Simulation summary

With GGA-PBEsol, we obtain for SnCd$_{2}$GeO$_{6}$ [#146] a calculated E$_{g}$ (direct) of 0.870 eV.